With r²SCAN, we obtain for CaAlO(BO3) [Ccc2] an energy of formation of -3.1 eV per atom.

With r²SCAN, we obtain for TiTa6V12WS38 [P-3] a density of 4.64 g/cm³, an energy above competing phases of 32 meV/atom, a cohesive energy of 5.07 eV/atom and a states at Fermi level of 0.25 per eV per atom.

Calculations on MgMo3S4 [P1] with r²SCAN yield a net moment of 0.0 μB per atom.

Calculations on Be5Ge2Si3N10 [I-4] with r²SCAN yield a net moment of 0.0 μB per atom.

Calculations on Cs2Te2 [Cmmm] with G₀W₀@r2SCAN (with r2SCAN's spin-orbit coupling added) yield a calculated least direct gap by G0W0 with spin-orbit coupling of 2.18 eV and a calculated excess of the least direct gap over the band gap by G0W0 with spin-orbit coupling of 0.16 eV.

Calculations on NaCaPO4 (sodium calcium phosphate) [Pnma] with HSE yield a calculated least direct gap of 6.58 eV.

With r²SCAN, we obtain for Zr3AlSi5 [Cmcm] a shear modulus of 97 GPa and a Young's modulus of 233 GPa.

With HSE, we obtain for YBeAlO4 [Pnma] a calculated least direct gap of 6.59 eV and a calculated band gap with spin-orbit coupling of 6.59 eV.

Calculations on KSrSiTe3 [C2/m] with r²SCAN yield a net moment of 0.0 μB per atom.

Calculations on Zn2Ti3O8(1 -1 1) [P-1] with r²SCAN yield a surface energy of 1.1 J/m².

With r²SCAN, we obtain for Li2Ca2ZnGeAs4 [C2/m] a net moment of 0.0 μB per atom.

With GGA-PBEsol, we obtain for ZrPbB [R-3m] a calculated band gap of 0.0 eV.